Simulation summary

## Sc2Rh3Au3 (Pmmm)
r²SCAN results
Fermi-level density of states: 0.84 per eV per atom

## Ba2Au6InGa (C2/m)
r²SCAN results
Fermi-level density of states: 0.34 per eV per atom

## rhombohedral vanadium aluminium carbide (R-3m)
r²SCAN results
Fermi-level density of states: 0.88 per eV per atom

## orthorhombic La3SnAs (Pnma)
r2SCAN+rVV10 results
Fermi-level density of states: 0.67 per eV per atom

## rhombohedral Rb2PaW3O12 (R-3m)
r²SCAN results
Fermi-level density of states: 0.35 per eV per atom

## orthorhombic BaSrAg (Pbca)
r²SCAN results
Fermi-level density of states: 0.84 per eV per atom

## Ti5TaRu4 (P4/mmm)
r²SCAN results
Fermi-level density of states: 0.48 per eV per atom

## tetragonal BaMnC (P4/nmm)
r2SCAN+rVV10 results
Fermi-level density of states: 0.30 per eV per atom